## GaSb (space group F-43m), Se on Sb's site at the coherent twin boundary on (111), a rotation twin, charge +1
DFT (r2SCAN) results
Bader charge of Se (on the site nearest the fault plane): -0.80 e
distance from Se to its nearest atom (on the site nearest the fault plane): 2.634 Å
Bader charge of Se (far from the fault): -0.79 e
distance from Se to its nearest atom (far from the fault): 2.635 Å

## 2H-WSe2 (space group P63/mmc), vacancy of W next to a vacancy of W, 2H polytype, at the measured lattice, charge 0
DFT (r2SCAN) results
Bader charge of Se (mean over 2 atoms 3.5 Å from the defect's centre): -0.50 e
Bader charge of Se (mean over 2 atoms 3.8 Å from the defect's centre): -0.51 e
Bader charge of Se (one atom 3.9 Å from the defect's centre): -0.49 e
Bader charge of W (one atom 4.0 Å from the defect's centre): 1.14 e
Bader charge of Se (one atom 4.2 Å from the defect's centre): -0.39 e
Bader charge of W (mean over 2 atoms 4.8 Å from the defect's centre): 1.17 e

## gallium(III) arsenide (space group F-43m, no. 216), selenium on an arsenic site at a coherent twin boundary (CTB) on (111), rotation-type twin, total supercell charge +1
r2SCAN (VASP) results
Bader charge of Se (on the site nearest the fault plane): -0.7 e
shortest Se-Ga distance (on the site nearest the fault plane): 2.566 Å
displacement of Se off its site (on the site nearest the fault plane): 0.00 Å
Bader charge of Se (far from the fault): -0.7 e
shortest Se-Ga distance (far from the fault): 2.566 Å
displacement of Se off its site (far from the fault): 0.00 Å

## molybdenum (space group Im-3m, no. 229), Se_Mo at the unstable stacking fault along the 1/2[1-11] slip path on (110)
DFT (r2SCAN) results
Bader charge of Se (on the site nearest the fault plane): -0.91 e
distance from Se to its nearest atom (on the site nearest the fault plane): 2.678 Å
Bader charge of Se (far from the fault): -0.89 e
distance from Se to its nearest atom (far from the fault): 2.744 Å
relaxation volume (far from the fault): -0.6 Å³